Simulation summary

Task: estimate the PET-MAD-S 1.6 (machine-learned potential) result for Ti4CN (Cmmm).
Answer: cell volume per atom 12.7 Å³/atom

Q: What does GGA-PBE give for TaWO4 (010) (Cmmm) (10.7 Å thick)?
A: The mean nearest-neighbour distance is 1.985 Å, the distance between the top and bottom atomic planes of the slab is 10.06 Å and the separation of the closest pair of atoms is 1.884 Å.

Q: What does SCAN give for SrSn2Pb (P4/mmm) (remark: doubtful: it includes the strain energy of another functional's geometry)?
A: The ΔH_f is -0.43 eV per atom.

Q: What does PET-OMat-S (machine-learned potential) give for a Zr_{i}^{×} center in ordered Hf0.25Zr0.75O2 (Pmm2) (24-atom cell, chemical potentials of the pure elements)?
A: The formation enthalpy is 3.14 eV.

Q: What does GGA-PBEsol give for a Zr_{Ca} center in C15 CaAl2 (12.5% Zr doping)?
A: The DOS within ~0.4 eV of E_F is 0.457 states/eV per atom.

Q: What does GGA-PBEsol give for a Ni_{Al} center (site 1 of 2) in ordered Ga0.5Al0.5P (Cm) (+0.8% biaxial strain in the (001) plane (cubic {311}), 12.5% Ni substitution) (remark: doubtful: the moment doesn't fit the electron count, so bands are partly filled on this k-mesh)?
A: The total magnetization of the cell is 1.97 μ_B and the largest on-site spin moment is 0.774 μ_B.

Task: estimate the GGA-PBEsol result for TeSe (100) (C2) (22.3 Å thick).
Answer: valence band maximum below the vacuum level 5.11 eV

Task: estimate the MACE-MPA-0 (machine-learned potential) result for InGa3Al4O12 (R3).
Answer: ΔH_f -2.51 eV per atom

Task: estimate the LDA result for ordered In1.5Al0.5O3 (Cm).
Answer: computed E_g 1.44 eV

Q: What does vdW-DF2 give for Ni3Al4 (001) (C2/m) (4.5 Å thick)?
A: The work function φ is 4.23 eV.

Task: estimate the r²SCAN result for alpha-SnS (Pnma).
Answer: computed largest eigenvalue gap in the neighborhood of the Fermi level 0.983 eV and computed E_LUMO − E_HOMO 0.983 eV
In the lab, it shows a band gap of 1.1 eV (herzenbergite, indirect).

Task: estimate the r²SCAN result for a (110)-oriented film of Li (thickness ≈ 10 Å, Pb substituted for the outermost Li).
Answer: computed E_g 0.00 eV

Q: What does HSE06@PBE give for AgAsO2 (001) (C2) (6.3 Å thick)?
A: The valence band maximum below the vacuum level is 6.06 eV.

Q: What does SevenNet-0 (machine-learned potential) give for a Vac_{Ta}^{×} center in ordered Ta0.25Nb0.75C (Pm-3m) (32-atom cell, chemical potentials of the pure elements)?
A: The formation enthalpy is 3.71 eV.

Q: What does GGA-PBE give for GaSbSTe2 (Imm2) (remark: doubtful: it includes the strain energy of another functional's geometry)?
A: The ΔH_f is -0.03 eV per atom.

Task: estimate the r²SCAN result for B2 PdCu (110) (Pm-3m) (6.4 Å thick) (remark: doubtful).
Answer: DOS within ~0.2 eV of E_F 0.714 states/eV per atom